Computed values

* Si(100) (2×1) reconstructed surface with every dimer atom capped by one Cl, reaction Cl* + PH2(tBu) → PH(tBu)* + HCl (PH2(tBu) = (tert-butyl)phosphine), 1.18 nm² supercell: rev-vdW-DF2//r²SCAN+rVV10 (remark: not checked against measurements) reaction energy to the adsorbed products, relative to the separated reactants 0.27 eV, overall reaction energy, separated reactants to separated products 0.48 eV, ΔE_des (gaseous product) 0.21 eV
* clean Ru(0001), Cl atom (bonded to Ta) of intact adsorbed TaCl5, adsorbate coverage of 0.99 per nm²: RPBE ΔSCF on r²SCAN+rVV10 geometries (remark: its lab check passed, but had no case like this; a charge-transfer final state, so the main line may lie higher) Cl 2p3/2 binding energy (referenced to the Fermi level, calibrated to one measured line) 197.82 eV
* Mo thermal ALD on Mo(110) with MoOCl3 as the precursor and N2H4 as the co-reactant, doses: 10 Pa for 2 s then 100 Pa for 10 s, with 5 s purges: a mean-field microkinetic model on r²SCAN+rVV10//rev-vdW-DF2 (worse than guessing on published processes) (remark: this model missed its lab check; saturation is unsure, as dense layers rebuild the surface; no growth of Mo, with solid MoN favoured; that may be false, as this functional puts deposition too far uphill) net number of Mo atoms deposited per unit area per cycle at 200 °C 0.00 atoms/nm², net number of Mo atoms deposited per unit area per cycle at 300 °C 0.00 atoms/nm², net number of Mo atoms deposited per unit area per cycle at 400 °C 0.00 atoms/nm²
* gaseous GaHEt2⁺, doublet, cation of: diethylhydridogallium: ωB97X-D3(BJ) Hirshfeld atomic charge of Ga 0.65 e, Hirshfeld charge on the terminal H atom bonded to the central Ga -0.05 e, least positive Hirshfeld charge on one ethyl ligand 0.06 e, most positive Hirshfeld charge on one ethyl ligand 0.34 e, Hirshfeld atomic spin population of gallium 0.17, net Hirshfeld spin population at the lone H ligand of the central Ga 0.03
* gaseous AlCl2(py), name: dichloro(pyridine)aluminium: ωB97M-V//ωB97X-D3(BJ) (remark: not checked against measurements) ionization energy (adiabatic) 5.35 eV
* the aqueous conversion of [Ni(C2H6O2)(H2O)4]²⁺ (octahedral, triplet, ligand bound by 2 alcohol OH, protonated at coordinated alcohol O ×2) to [Ni(C2H6O2)(H2O)5]²⁺ (octahedral, triplet, ligand bound by 1 alcohol OH, protonated at alcohol O and coordinated alcohol O), balanced by liquid water; ligand, in any protonation state: ethylene glycol: LC-ωPBE-D3(BJ)/SMD//B3LYP-D4 with no outer waters (remark: not checked against measurements) ΔG⦵ at 25 °C 14.6 kJ/mol
* reduced-density amorphous InGaZnO4 (ρ = 5.24 g cm⁻³), O atom (neighbours Ga at 1.93 Å (which has 5 O), Zn at 1.97 Å (4 O), In at 2.18 Å (5 O), In at 2.34 Å (4 O); 4.65 Å from the defect) at an O vacancy holding one H (charge 0; as H on metal; the missing O was bonded to 1 In, 1 Ga and 1 Zn; nearest metals Ga at 1.7 Å, Zn at 1.9 Å, Zn at 2.9 Å, In at 3.1 Å and In at 3.6 Å): HSE06 on r²SCAN geometries (remark: a learned potential made the glass; it may ionize in a larger cell) s-like net spin within the atom's PAW radius 0.007 electrons, p-projected spin density integrated over the atomic PAW sphere 0.038 electrons
* amorphous Ga2O3, reaction Ga-O + H2O → Ga-OH + H-O of one molecule with one Ga-O bond, at one 1.84 Å bond picked as typical, with the attacked Ga bonded to 4 O, and the leaving O to 3 Ga at angles of 114° and 114° to the bond: r²SCAN+rVV10 (remark: a learned potential made the glass; the attacked bond doesn't fully break) computed Γ-point band gap of the cell at the transition state 2.48 eV, computed supercell band gap at Γ in the product state 2.51 eV
* clean AlN(10-10), etch step PF3(g) → F (on 1 Al) + PF2 (on 1 Al and 1 N) (PF3 breaking its P-F bond), 0.93 nm² surface cell: HSE06-D3(BJ)//r²SCAN+rVV10 computed gap between the highest occupied and lowest unoccupied levels of the thin slab before reaction, including surface states 3.89 eV, E_HOMO (slab, before reaction, vs. vacuum) -6.34 eV, vacuum-aligned LUMO level of the starting slab -2.45 eV, computed energy gap Eg of the thin slab with its surface states after reaction, before product desorption 3.59 eV
* cubic BN, In-for-B substitution, uncharged: HSE06 (partly with r²SCAN force constants) + T-matrix (remark: not checked against measurements; from a small supercell, whose images affect the defect strongly) resonance frequency for phonon scattering 5.3 THz
* GaN, pair made of a N vacancy and a Sn-for-Ga substitution, charge 0, atom: Sn with 3 N at 2.11 to 2.17 Å, part of the defect: HSE06 ΔSCF on r²SCAN geometries (remark: such values missed their lab check, which had only other elements) Sn 3d BE shift referenced to the tin-on-gallium defect with charge +1 -1.27 eV
* amorphous In-Ga-Zn oxide (In:Ga:Zn = 1:3:6), Zn atom (bonded to 4 O; 3.21 Å from the defect) at an O vacancy (charge 0; the missing O was bonded to 1 In and 2 Zn; nearest metals Zn at 1.6 Å, Zn at 1.7 Å, In at 1.9 Å, Zn at 3.0 Å and Zn at 3.0 Å): r²SCAN (remark: such values missed their lab check; a learned potential made the glass; the sign means little, as η is near 1) C_Q (e²qQ/h) of ⁶⁷Zn -20.1 MHz, EFG asymmetry parameter η 1
* α-Sb2Te3, Si-for-Sb substitution: DD-RSH-CAM (remark: this method missed its lab check) highest stable charge state 0.00 e, minimum stable charge q_min -1 e
* the reaction Co(CH2CHCH2)(CO)3* → Co(CH2CHCH2)(CO)2* + CO* on Co/Si-terminated CoSi(100) precovered with 3.8 CO per nm², 1.56 nm² cell: rev-vdW-DF2 (remark: the barrier may be too high, as the path starts above the reactants' lowest state; an earlier saddle may be higher) transition-state Co–C bond length for the bond being broken 2.87 Å, TS imaginary mode frequency with a frozen slab (absolute value) 118 cm⁻¹, net charge on the adsorbate at the saddle point (Bader partitioning) -0.27 e, zero-point energy contribution to the forward activation barrier -0.02 eV
* clean W(110), reaction [C2H3O2]* + Mo(NMe2)4 → NMe2* + [C2H3O2]Mo(NMe2)3* (Mo(NMe2)4 = tetrakis(dimethylamido)molybdenum) at a full inhibitor layer of acetic acid (bound by AcOH → C2H3O2* + ½ H2; 7.4 per nm²), less one molecule per cell,, 1.48 nm² supercell: r²SCAN+rVV10 (remark: not checked against measurements; a structure isn't fully relaxed; from a constrained structure, not a true saddle) transition-state energy referenced to the reactants at infinite separation 5.85 eV, reaction barrier from the adsorbed state 6.31 eV
* C15 HfW2 (Fd-3m), r2SCAN structure: r²SCAN + Boltzmann transport with a constant mean free path (remark: this method missed its lab check; the mean Hall coefficient's sign depends on the scattering that is assumed) low-field ordinary Hall constant at 295 K (positive if hole-like) -1.92 ×10⁻¹⁰ m³/C